Calculated properties

- monoclinic As$_2$Se$_3$, Er incorporated on the As sublattice (Er$_\text{As}$), on the 4e site with 3 Se neighbours at a mean 2.42 Å, with the pure elements as reservoirs: r2SCAN+rVV10 with HSE06 band edges (remark: a lower state may be missing; not converged with the cell's size; the guest's 4f shell is frozen; not checked against measurements) formation energy ΔE$_f$ with the Fermi level at the center of the bandgap -3.76 eV, energetically most favorable charge state, Fermi level halfway between VBM and CBM 0.00 e
- Zn4SeS3 in P-43m, P on Se's site, an ordered alloy, with the pure elements as reservoirs: rev-vdW-DF2 with HSE06 band edges (remark: not checked against measurements) formation energy ΔE$_f$ with the Fermi level at the center of the bandgap 1.42 eV, energetically most favorable charge state, Fermi level halfway between VBM and CBM -1 e
- Zn2SnO4 in P4122, Zr on Zn's site, on the 4a site with 6 O neighbours at a mean 2.13 Å, with the pure elements as reservoirs: rev-vdW-DF2 with HSE06 band edges (remark: not checked against measurements) formation energy ΔE$_f$ with the Fermi level at the center of the bandgap -5.96 eV, energetically most favorable charge state, Fermi level halfway between VBM and CBM 2 e
- zinc-blende BP, Ba incorporated on the B sublattice (Ba$_\text{B}$), with the pure elements as reservoirs: DFT-HSE06 (remark: not checked against measurements) formation energy ΔE$_f$ with the Fermi level at the center of the bandgap 9.22 eV, energetically most favorable charge state, Fermi level halfway between VBM and CBM 0.00 e, E$_f$(q = 0, E$_F$ = E$_{VBM}$) 9.22 eV, E$_f$(q = -1, E$_F$ = E$_{VBM}$) 10.36 eV
- MgAl$_2$O$_4$ spinel in #227, Rh incorporated on the Mg sublattice (Rh$_\text{Mg}$), with the pure elements as reservoirs: r2SCAN with HSE06 band edges (remark: not checked against measurements) formation energy ΔE$_f$ with the Fermi level at the center of the bandgap 6.93 eV, energetically most favorable charge state, Fermi level halfway between VBM and CBM 0.00 e
- ordered Mg$_{0.5}$Zn$_{0.5}$Se in #115, Li at an interstitial site (Li$_\text{i}$), an ordered alloy, with the pure elements as reservoirs: DFT-HSE06 (remark: a lower state may be missing; not checked against measurements) formation energy ΔE$_f$ with the Fermi level at the center of the bandgap -1.20 eV, energetically most favorable charge state, Fermi level halfway between VBM and CBM 1 e, E$_f$(q = +1, E$_F$ = E$_{VBM}$) -2.67 eV
- zinc-blende ZnS in F-43m, B on Zn's site, with the pure elements as reservoirs: DFT-HSE06 (remark: not checked against measurements) formation energy ΔE$_f$ with the Fermi level at the center of the bandgap 2.20 eV, energetically most favorable charge state, Fermi level halfway between VBM and CBM 1 e, E$_f$(q = +1, E$_F$ = E$_{VBM}$) 0.51 eV, E$_f$(q = 0, E$_F$ = E$_{VBM}$) 3.69 eV, E$_f$(q = -1, E$_F$ = E$_{VBM}$) 6.95 eV
- BiSbTe3 in P2/m, interstitial Cr, an ordered alloy, with the pure elements as reservoirs: rev-vdW-DF2 with HSE06 band edges (remark: an unsure finite-size correction; a lower state may be missing; not checked against measurements) formation energy ΔE$_f$ with the Fermi level at the center of the bandgap 1.05 eV, energetically most favorable charge state, Fermi level halfway between VBM and CBM 1 e
- CaF$_2$ in #225, Rh incorporated on the Ca sublattice (Rh$_\text{Ca}$), with the pure elements as reservoirs: r2SCAN with HSE06 band edges (remark: not checked against measurements) formation energy ΔE$_f$ with the Fermi level at the center of the bandgap 8.62 eV, energetically most favorable charge state, Fermi level halfway between VBM and CBM 0.00 e
- antimonselite (Sb$_2$Se$_3$), Mg incorporated on the Sb sublattice (Mg$_\text{Sb}$), on the 4c site with 6 Se neighbours at a mean 2.95 Å, with the pure elements as reservoirs: r2SCAN+rVV10 with HSE06 band edges (remark: not checked against measurements) formation energy ΔE$_f$ with the Fermi level at the center of the bandgap -1.78 eV, energetically most favorable charge state, Fermi level halfway between VBM and CBM -1 e
- Mg3CdTe4 in P-43m, H on Te's site, an ordered alloy, with the pure elements as reservoirs: r2SCAN+rVV10 with HSE06 band edges (remark: not checked against measurements) formation energy ΔE$_f$ with the Fermi level at the center of the bandgap 2.81 eV, energetically most favorable charge state, Fermi level halfway between VBM and CBM 1 e
- ordered Mg$_{0.125}$Zn$_{0.875}$Se in #216, Ga incorporated on the Mg sublattice (Ga$_\text{Mg}$), an ordered alloy, with the pure elements as reservoirs: DFT-HSE06 (remark: not checked against measurements) formation energy ΔE$_f$ with the Fermi level at the center of the bandgap 1.18 eV, energetically most favorable charge state, Fermi level halfway between VBM and CBM 1 e, E$_f$(q = +1, E$_F$ = E$_{VBM}$) -0.07 eV
- ordered Hf$_{0.5}$Zr$_{0.5}$O$_2$ in #65, Cd incorporated on the Zr sublattice (Cd$_\text{Zr}$), with the pure elements as reservoirs: rev-vdW-DF2 with HSE06 band edges (remark: not checked against measurements) formation energy ΔE$_f$ with the Fermi level at the center of the bandgap 7.42 eV, energetically most favorable charge state, Fermi level halfway between VBM and CBM -2 e
- 3R-InSe, Cr at an interstitial site (Cr$_\text{i}$), with the pure elements as reservoirs: r2SCAN+rVV10 with HSE06 band edges (remark: a lower state may be missing; not checked against measurements) formation energy ΔE$_f$ with the Fermi level at the center of the bandgap 0.89 eV, energetically most favorable charge state, Fermi level halfway between VBM and CBM 1 e
- ordered Ga$_{0.25}$Al$_{0.75}$P in #215, Ce incorporated on the Al sublattice (Ce$_\text{Al}$), an ordered alloy, with the pure elements as reservoirs: DFT-HSE06 (remark: a hybrid suits this metal reservoir poorly; not checked against measurements) formation energy ΔE$_f$ with the Fermi level at the center of the bandgap 0.01 eV, energetically most favorable charge state, Fermi level halfway between VBM and CBM 0.00 e, E$_f$(q = +1, E$_F$ = E$_{VBM}$) -0.04 eV, E$_f$(q = 0, E$_F$ = E$_{VBM}$) 0.01 eV
- wurtzite BeO, K at an interstitial site (K$_\text{i}$), with the pure elements as reservoirs: DFT-HSE06 (remark: a lower state may be missing; not checked against measurements) formation energy ΔE$_f$ with the Fermi level at the center of the bandgap 10.80 eV, energetically most favorable charge state, Fermi level halfway between VBM and CBM 1 e, E$_f$(q = +1, E$_F$ = E$_{VBM}$) 6.02 eV, E$_f$(q = 0, E$_F$ = E$_{VBM}$) 12.94 eV
- cristobalite-like GeSe$_2$ in #122, K at an interstitial site (K$_\text{i}$), with the pure elements as reservoirs: rev-vdW-DF2 with HSE06 band edges (remark: a lower state may be missing; not checked against measurements) formation energy ΔE$_f$ with the Fermi level at the center of the bandgap -0.82 eV, energetically most favorable charge state, Fermi level halfway between VBM and CBM 1 e
- zinc-blende GaSb, Co at an interstitial site (Co$_\text{i}$), with the pure elements as reservoirs: r2SCAN+rVV10 with HSE06 band edges (remark: an unsure finite-size correction; a lower state may be missing; not checked against measurements) formation energy ΔE$_f$ with the Fermi level at the center of the bandgap 1.87 eV, energetically most favorable charge state, Fermi level halfway between VBM and CBM 1 e
- CuAu-ordered Ga$_{0.5}$Al$_{0.5}$As, Ce incorporated on the Al sublattice (Ce$_\text{Al}$), an ordered alloy, with the pure elements as reservoirs: r2SCAN with HSE06 band edges (remark: not checked against measurements) formation energy ΔE$_f$ with the Fermi level at the center of the bandgap 0.53 eV, energetically most favorable charge state, Fermi level halfway between VBM and CBM 0.00 e
- paraguanajuatite (Bi$_2$Se$_3$), Na incorporated on the Bi sublattice (Na$_\text{Bi}$), with the pure elements as reservoirs: rev-vdW-DF2 with HSE06 band edges (remark: not checked against measurements) formation energy ΔE$_f$ with the Fermi level at the center of the bandgap -0.35 eV, energetically most favorable charge state, Fermi level halfway between VBM and CBM -2 e
- ordered In$_{0.125}$Al$_{0.875}$N in #8, Re incorporated on the In sublattice (Re$_\text{In}$), an ordered alloy, with the pure elements as reservoirs: rev-vdW-DF2 with HSE06 band edges (remark: not checked against measurements) formation energy ΔE$_f$ with the Fermi level at the center of the bandgap 2.34 eV, energetically most favorable charge state, Fermi level halfway between VBM and CBM 2 e
- zinc-blende InSb in #216, Mn incorporated on the In sublattice (Mn$_\text{In}$), with the pure elements as reservoirs: rev-vdW-DF2 with HSE06 band edges (remark: an unsure finite-size correction; not checked against measurements) formation energy ΔE$_f$ with the Fermi level at the center of the bandgap 1.10 eV, energetically most favorable charge state, Fermi level halfway between VBM and CBM -1 e